Task: estimate the DFT (PBEsol) result for the V4Ru3Co (1 1 0) surface (space group #123) (thickness t = 6.3 Å).
Answer: work function 4.75 eV